crystal & functional & remark & energy of the configuration with broken surface bonds relative to the lowest-energy intact one [eV] \\
\hline
supported Nb_3 on the bare CoSi$_{2}$(111) surface terminated by the Si-Co-Si trilayer & r²SCAN+rVV10 & this method missed its lab check; reactions weren't searched for, so a lower one may exist & -1.39 \\
SiO$_{2}$(101)-supported Al_3 (α-cristobalite phase, 2.4 –OSiMe3 and 2.4 –OH per nm² of surface) & r²SCAN+rVV10 & this method missed its lab check; reactions weren't searched for, so a lower one may exist & -2.28 \\